First-principles data

[optB86b-vdW on r2SCAN geometries] AlTi2C in P63/mmc, Nb substitutional on Ti (remark: not checked against measurements): solution energy (against bulk Nb and bulk Ti) = 0.26 eV
[r2SCAN+rVV10] CoCp2 adsorbed on bare Mo(110), coverage 0.89 per nm², intact (remark: this method missed its lab check; partly dissociated, with a bond stretched by over 18%): adsorption energy (negative if bound) = -4.41 eV
[r2SCAN+rVV10] vitreous CaMgSi2O6, reaction Si-O + NH3 → Si-NH2 + H-O of one molecule with one Si-O bond, mean over 3 typical bonds (remark: barely checked against measurements; a learned potential made the glass; probably about 0.2 eV too low, to judge by coupled cluster on molecules; the search is unsure in glasses with a metal; at some sites it includes a lasting rearrangement of the glass): transition-state energy (relative to the free gas and the empty glass) = 1.98 eV
[RPBE] InAs (indium arsenide) in F-43m, in tension along [210], other stresses relaxed: true tensile stress (at 15% tensile strain) = 6.83 GPa, true tensile stress (at 17.5% tensile strain) = 7.47 GPa, true tensile stress (at 20% tensile strain) = 7.94 GPa, true tensile stress (at 22.5% tensile strain) = 8.25 GPa, true tensile stress (at 25% tensile strain) = 8.43 GPa, true tensile stress (at 27.5% tensile strain) = 8.50 GPa
[RPBE at r2SCAN's lattice] c-indium oxide, Li substitutional on In, charge 0, C2 symmetry: mean distance from Li to 4 O neighbours (for the defect's Li, 80-site cell, one k-point) = 2.073 Å, bond length O-O (at the defect, 80-site cell, one k-point) = 1.515 Å
[HSE06-D3(BJ)//r2SCAN+rVV10] α-cristobalite SiO2(101) with 4.9 single silanols per nm², reaction O-Si(OEt)3* + H2 → O-SiH(OEt)2* + EtOH (co-reactant's ligand exchange; following O-H* + Si(OEt)4 → O-Si(OEt)3* + EtOH; the grafted Si is bonded to one O of the surface), 1.63 nm² cell (remark: r2SCAN+rVV10 missed its lab check on barriers): activation barrier (from the adsorbed state) = 2.07 eV, transition-state energy (relative to the separated reactants) = 2.01 eV, reverse barrier (from the adsorbed products) = 1.33 eV, overall barrier (largest rise from any state to a later one, desorption included) = 2.07 eV
[r2SCAN meta-GGA] amorphous ternary oxide containing indium and zinc in a mole ratio of 1 to 5, O atom (bonded to 3 In and 1 Zn; to 2 In and 2 Zn without the defect; 3.80 Å from the defect) at interstitial H (charge -1; as a hydroxyl; nearest metals Zn at 2.3 Å, Zn at 2.3 Å, Zn at 2.6 Å, In at 2.6 Å and In at 2.6 Å) (remark: not checked against measurements; a learned potential made the glass; metals trap two of the electrons, and in HSE06 such forms are almost never as stable as charge +1; without the cell's charged background, about 0.2 eV higher per unit of positive charge; with the core hole its sign may differ): initial-state O 1s binding-energy shift (relative to its element's mean in the defect-free film) = -0.35 eV, initial-state O 1s binding-energy shift (relative to the same atom without the defect) = -0.43 eV
[r2SCAN+rVV10] hydroxylated α-Al2O3(0001), with 15.3 bridging OH per nm², band of the rock of CH3 bonded to Si (mixed with the bend of OH bonded to two Al; 4 modes per cell) at the reacting site before the step O-H* + O-SiMe2(NMe2)* → (O)2SiMe2* + HNMe2 (earlier: SiMe2(NMe2)2 binds at O-H and loses NMe2 as HNMe2), 1.4 nm² cell (remark: such values missed their lab check in r2SCAN+rVV10): harmonic wavenumber (intensity-weighted mean) = 805 cm-1, harmonic wavenumber with D in place of H = 689 cm-1
[r2SCAN meta-GGA] amorphous Ga2O3, Ga atom (neighbours O at 1.80, 1.83, 1.83 and 1.86 Å; nearest metal Ga at 3.00 Å), defect-free, quenched sample 8 (remark: not checked against measurements; a learned potential made the glass): initial-state Ga 1s binding-energy shift (relative to its element's mean in the defect-free film) = 0.10 eV
[rev-vdW-DF2//r2SCAN+rVV10] I/Rh(100) with 7.0 I atoms nm⁻² adsorbed on the originally clean surface, reaction HI(g) → I(surface) + 1/2 H2(g), 1.15 nm² cell (remark: r2SCAN+rVV10 missed its lab check; r2SCAN+rVV10's magnetism here may be an artefact): mean reaction energy (from zero up to this coverage) = -2.07 eV
[r2SCAN+rVV10] bare amorphous InGaZnO4, band of the antisymmetric C-H stretch of CH3 bonded to Ga (2 modes per cell) at the reacting site before the step AlMe2* → AlMe* + Me* (earlier: AlMe3 monomer dissociates at its bond to Me), 1.2 nm² cell (remark: such values missed their lab check in r2SCAN+rVV10; one small patch, and a learned potential made the glass): harmonic wavenumber of the band's lowest mode = 3113 cm-1, harmonic wavenumber of the band's highest mode = 3131 cm-1
[PBE0-D3(BJ)//ωB97X-D3(BJ)] gas-phase protolysis Rh(C2H4)2(acac) + HBr → Rh(C2H4)2Br + Hacac, Hacac: acetylacetone (enol), acac: acetylacetonate (remark: the same calculation in ωB97M-V missed its lab check on transition metals' reaction enthalpies): reaction enthalpy at 298 K = 26.8 kJ/mol
[r2SCAN+rVV10 on rev-vdW-DF2 geometries] H-terminated Si(110) (one H per surface Si atom), ordered monolayer of the alkyne C14H26 (Si-H* + R-C≡CH → Si-CH=CHR*, R = dodecyl) (remark: this kind of calculation missed its lab check): packing density with the lowest energy per molecule (out of 3.19 and 4.79) = 3.19 molecules/nm²
[rev-vdW-DF2] Si2Cl6 adsorbed on the CH3-precovered Si-terminated TaSi2(10-12) surface (6.5 CH3/nm²), 1.53 nm² cell (remark: the surface itself rearranges): net Bader charge on the adsorbate = -0.01 e, work function change on adsorption = -0.10 eV, highest harmonic wavenumber of the adsorbate = 591 cm-1
[HSE06 hybrid DFT] alpha-quartz germanium dioxide in P3121, pair made of a N substitutional on O and an Y substitutional on Ge, charge 0, spin 1, about C1 symmetry, nucleus: O with 2 Ge at 1.73 to 1.74 Å, 2.78 Å from the atom with the most spin: principal ¹⁷O hyperfine value (smallest in size) = -3.15 MHz, principal ¹⁷O hyperfine value (middle in size) = -4.18 MHz, principal ¹⁷O hyperfine value (largest in size) = -7.70 MHz, core-polarization part of the isotropic ¹⁷O hyperfine coupling = 0.97 MHz
[r2SCAN meta-GGA] monoclinic HfO2 in P21/c, La on Hf's site next to S on O's site, charge +1, on the O site with 3 Hf at 2.04 to 2.14 Å, atom: O with 2 Hf at 1.98 to 2.12 Å and 1 La at 2.24 Å, 2.2 Å from the defect: Bader charge of O (ground state) = -1.29 e, change in the Bader charge of O (from the perfect crystal) = 0.00 e
[r2SCAN+rVV10] AlGaSb2 in P-4m2, interstitial Fe, an ordered alloy: Bader charge of the Fe atom (defect charge +1) = 0.38 e, Bader charge of the Fe atom (defect charge 0) = 0.13 e
[LC-ωPBE-D3(BJ)/SMD//B3LYP-D4] Ge–H oxidation in GeH2(SiH3)–H (SiGe cluster model) by H2SO5(aq), 3 further explicit waters, etchant at 1 mol/L, its parts already together, one-step oxidation (remark: this method missed its lab check): Gibbs energy of the reactant complex relative to the separated reactants (25 °C) = 29.1 kJ/mol, Gibbs energy of the transition state relative to the separated reactants (Ge-O forms, H-O forms, Ge-H breaks, O-O breaks and H transfer, 25 °C) = 150.6 kJ/mol, Gibbs energy of the product complex relative to the separated reactants (25 °C) = -372.8 kJ/mol
[LAK + Landauer transport] F at the Σ3 (112) symmetric tilt boundary with a [1-10] tilt axis in fcc iridium, substituting for Ir, 2.76 solute atoms per nm² (remark: the same calculation in r2SCAN missed its lab check on pure metals' clean boundaries; may not be converged): specific resistance added to the clean boundary's = 0.146 fΩ m², specific resistance = 0.749 fΩ m², mean electron reflection probability = 59.5 %, Landauer conductance per area = 0.7950 ×10¹⁵ S/m²
[DFT (PBEsol)] Au/Ru(10-10) (single adatom): distance to the nearest Ru atom (at its lowest site) = 2.69 Å, height above the clean surface's outermost atom (at its lowest site) = 1.64 Å, Bader charge (at its lowest site) = -0.29 e, magnitude of its Hirshfeld spin moment (at its lowest site) = 0.00 μB
[r2SCAN meta-GGA] substitutionally Ce-doped MgZnO2 (Pmc21, 6.25% of Mg sites, 1.3×10²¹ cm⁻³), ordered alloy, periodic array of neutral dopants, at the undoped r2SCAN lattice, no spin-orbit coupling (remark: the same calculation in HSE06 missed its lab check; dopant states pin the Fermi level, so the carrier count is an estimate): rise of the absorption edge (undoped host with as many electrons in rigid bands) = 1.018 eV, optical effective mass (undoped host with as many electrons in rigid bands) = 0.488 m_e, unscreened plasma energy (undoped host with as many electrons in rigid bands) = 1.78 eV
[HSE06 on r2SCAN+rVV10 geometries] B3-type Al0.75Sc0.25N with cation-site occupancies of 8.33% Mg and 8.33% Hf, stress-free, one quasi-random Al28Sc12Hf4Mg4N48 cell (remark: not checked against measurements): energy relative to the wurtzite phase = 124.7 meV per formula unit
[HSE06 hybrid DFT] wurtzite beryllium oxide in P63mc, pair made of a B substitutional on Be and a F substitutional on O, in its lowest form at each charge (remark: not checked against measurements): transition level above the valence band top at a hydrostatic volume change of -1.5% (0/-1) = 7.825 eV, transition level above the valence band top at a hydrostatic volume change of +1.5% (0/-1) = 7.594 eV, transition level above the valence band top at -2% biaxial strain in the (001) plane (0/-1) = 7.937 eV, transition level above the valence band top at +2% biaxial strain in the (001) plane (0/-1) = 7.288 eV, transition level above the valence band top at -1% strain under uniaxial stress along [100] in the most favourable orientation (0/-1) = 7.824 eV, transition level above the valence band top at +1% strain under uniaxial stress along [100] in the most favourable orientation (0/-1) = 7.695 eV
[DD-r2SCAN] ZnTe (zinc telluride) in F-43m, Bi substitutional on Zn, in its lowest form at each charge (remark: not checked against measurements): lowest principal value of the elastic dipole (positive if it expands the crystal) (charge -1, Fermi level at the valence band top) = 8.8 eV, middle principal value of the elastic dipole (positive if it expands the crystal) (charge -1, Fermi level at the valence band top) = 9.4 eV, highest principal value of the elastic dipole (positive if it expands the crystal) (charge -1, Fermi level at the valence band top) = 10.7 eV
[HSE06-D3//r2SCAN+rVV10] hydroxylated wurtzite ZnO(0001) (5.6 bridging OH per nm²) with adsorbed GeH4, coverage 0.92 per nm², intact (remark: not checked against measurements; the slab has an unscreened polarization field): adsorption energy (negative if bound) = -0.41 eV
[ωB97M-V//ωB97X-D3(BJ)] the reactant complex of the gas-phase protolysis ZrCl4 + CH3CH2OH → Zr(CH3CH2O)Cl3 + HCl, singlet (remark: not checked against measurements): enthalpy at 298 K relative to the separated reactants = -83.8 kJ/mol
[G0W0@ωB97X-D3(BJ)//ωB97X-D3(BJ)] gaseous BMe3(NHMe2), name: (dimethylamine)trimethylboron (remark: not checked against measurements): binding energy of occupied level 13 (counted from the highest, with levels of like energy grouped) = 21.0 eV, binding energy of occupied level 14 (counted from the highest, with levels of like energy grouped) = 22.1 eV, binding energy of occupied level 15 (counted from the highest, with levels of like energy grouped) = 22.4 eV, binding energy of occupied level 16 (counted from the highest, with levels of like energy grouped) = 23.9 eV, binding energy of occupied level 17 (counted from the highest, with levels of like energy grouped) = 29.8 eV
[r2SCAN meta-GGA] an extra Hf atom in amorphous Ta50C25N25, relaxed from the largest voids, mean over sites (remark: this method missed its lab check; a learned potential made the glass; some hops end in hardly any well; single hops understate the barrier to diffusion): barrier of the easiest single hop = 2.59 eV, solution energy at the easiest hop's saddle (against bulk Hf) = 1.57 eV
[harmonic transition-state theory on RPBE//rev-vdW-DF2] the reaction Si2Cl6* → SiCl2SiCl3* + Cl* on Si-terminated CoSi2(111) precovered with 1.8 PF3 per nm², 1.12 nm² cell (remark: may be too fast, as any rise to the separated fragments isn't counted; the reactant is unbound in this method, so this means little): log10 of the forward rate constant in s⁻¹ (200 °C) = -2.9, log10 of the forward rate constant in s⁻¹ (300 °C) = -0.2, log10 of the forward rate constant in s⁻¹ (400 °C) = 1.7
[DFT (PBEsol)] (B, Ta) co-doped rutile TiO2 with 1 B and 1 Ta on Ti sites in 16 formula units, lowest arrangement found, stress-free, space group P1 (remark: not checked against measurements; the rutile cell can't hold a distortion that may lower it): lowest zone-center optical phonon (48-atom cell, no LO-TO splitting) = 60 cm-1, highest zone-center optical phonon (48-atom cell, no LO-TO splitting) = 1190 cm-1
[PBE0-D3(BJ)//ωB97X-D3(BJ)] gas-phase dissociative electron attachment e⁻ + Y(allyl)3 → Y(allyl)2 + allyl⁻ (remark: not checked against measurements): thermochemical threshold energy at 0 K = 2.62 eV
[RPBE-D3//r2SCAN+rVV10] SiMe2(NMe2)2 adsorbed on bare hexagonal La2O3(0001), coverage 0.83 per nm², intact (remark: not checked against measurements): adsorption energy (negative if bound) = -0.72 eV